Simulation summary

Task: estimate the PBEsol ΔSCF on r²SCAN+rVV10 geometries result for a C atom (in C12H21O5Ti; bonded to 3 H and C; C-C 1.51 Å; one of 4 alike) of the adsorbed product of the step O-Ti(C5Me5)(OMe)2* + O3 → O-Ti(OMe)2(C5Me5O3)* (earlier: Ti(C5Me5)(OMe)3 binds at O-H and loses OMe as MeOH) on α-cristobalite SiO2(101) surface with 4.9 single silanol groups per nm² (adsorbed at an areal density of 0.61/nm²) (remark: not checked against measurements; the product may have lower forms).
Answer: core-level C 1s binding-energy shift (relative to C bonded to 3 H and C in gaseous Ti(C5Me5)(OMe)3) -0.15 eV

Q: What does r²SCAN ΔSCF give for the C_O-Ti_Zr complex in baddeleyite (ZrO2) (charge +2, on the O site with 3 Zr at 2.05 to 2.16 Å, atom: C with 2 O at 1.47 to 1.49 Å, 1 Ti at 1.98 Å and 2 Zr at 2.43 to 2.79 Å, part of the defect) (remark: such values missed their lab check; less sure, as charge may have moved towards the hole)?
A: The C 1s core-level binding energy shift relative to interstitial C in charge state +4 is -6.34 eV and the final-state relaxation contribution to the C 1s BE shift (reference: C interstitial at charge +4) is -1.05 eV.

Task: estimate the PBEsol ΔSCF on r²SCAN+rVV10 geometries result for a C atom (bonded to 3 F and C; C-F 1.33 to 1.36 Å, C-C 1.51 Å) of intact adsorbed hexafluoroacetylacetone (enol) on bare monoclinic-phase HfO2 (001) substrate (adsorbed at an areal density of 0.95/nm²) (remark: not checked against measurements; the surface is metastable, as it has a lower form; at best metastable, as a reacted form is lower; a bond of the surface opens).
Answer: ΔE_B(C 1s) relative to the free Hhfac molecule's C bonded to 3 F and C (non-H neighbours at 1.32, 1.34, 1.35 and 1.54 Å) -0.81 eV

Q: What does r²SCAN ΔSCF on r²SCAN+rVV10 geometries give for a C atom (bonded to 3 C and N; one of 2 alike) of intact adsorbed Mo(NtBu)2(NMe2)2 on Ru(0001)-p(2×2)-O (θ = 1/4, hcp sites) (adsorbed at an areal density of 0.57/nm²) (remark: not checked against measurements)?
A: The core-level C 1s binding-energy shift (relative to C bonded to N and 3 C in gaseous Mo(NtBu)2(NMe2)2, after adding the adsorbate-free surface's work function) is -0.07 eV, the initial-state part of the C 1s shift (relative to C bonded to N and 3 C in gaseous Mo(NtBu)2(NMe2)2, after adding the adsorbate-free surface's work function) is 1.74 eV and the final-state (screening) part of the C 1s shift (relative to C bonded to N and 3 C in gaseous Mo(NtBu)2(NMe2)2, after adding the adsorbate-free surface's work function) is -1.81 eV.

Q: What does HSE06 ΔSCF on r²SCAN+rVV10 geometries give for a C atom (in CH3; bonded to 3 H, and to Si of the surface) of reacted AlHMe2 (split into CH4AlCl (with Cl from the slab, on Cl) and CH3 (on Si)) on Si(100)-(2×1), with one Cl on each dimer atom (coverage 0.85 per nm²) (remark: not checked against measurements; other products may be lower)?
A: The core-level C 1s binding-energy shift (relative to C bonded to 3 H and Al in gaseous AlHMe2) is -0.60 eV.

Q: What does RPBE ΔSCF on r²SCAN+rVV10 geometries give for a C atom (in C4H10AlO; bonded to H, O and 2 C) of the adsorbed product of the step AlMe2(OiPr) → AlMe(OiPr)* + Me* on bare W(110) surface (adsorbed at an areal density of 0.88/nm²) (remark: not checked against measurements; the product may have lower forms)?
A: The core-level C 1s binding-energy shift (relative to C bonded to H, O and 2 C in gaseous AlMe2(OiPr), after adding the adsorbate-free surface's work function) is -0.86 eV.

Q: What does PBEsol ΔSCF on r²SCAN+rVV10 geometries give for a C atom (in CO; bonded to O, and to N and Si of the surface) of reacted CO (inserted into a surface Si-N bond) on a-Si3N4 terminated by F (4.3 nm⁻²) and NH (4.3 nm⁻²) (adsorbed at an areal density of 0.86/nm²) (remark: not checked against measurements; one small patch, and a learned potential made the glass; the surface is metastable, as it has a lower form; other products may be lower; less sure, as electrons probably drifted into a level that the hole pulls down)?
A: The C 1s binding energy shift relative to C bonded to O in gas-phase CO is -4.59 eV.

Task: estimate the PBEsol ΔSCF on r²SCAN+rVV10 geometries result for a C atom (bonded to 3 H and C) of intact adsorbed BuPO3H2 on bare Cu(111) (coverage 0.67 per nm²) (remark: not checked against measurements).
Answer: core-level C 1s binding-energy shift (relative to C bonded to 3 H and C in gaseous BuPO3H2, after adding the adsorbate-free surface's work function) -1.31 eV

Q: What does r²SCAN ΔSCF on r²SCAN+rVV10 geometries give for a C atom (in C9H21O3Ti; bonded to H, O and 2 C; one of 3 alike) of the adsorbed product of the step O-H* + Ti(OiPr)4 → O-Ti(OiPr)3* + iPrOH on chlorine-passivated α-Al2O3(0001), 5.1 terminal Cl + 5.1 bridging OH per nm² (adsorbed at an areal density of 0.73/nm²) (remark: not checked against measurements; the product may have lower forms)?
A: The core-level C 1s binding-energy shift (relative to C bonded to H, O and 2 C in gaseous Ti(OiPr)4) is 1.38 eV, the initial-state part of the C 1s shift (relative to C bonded to H, O and 2 C in gaseous Ti(OiPr)4) is 2.28 eV and the final-state (screening) part of the C 1s shift (relative to C bonded to H, O and 2 C in gaseous Ti(OiPr)4) is -0.90 eV.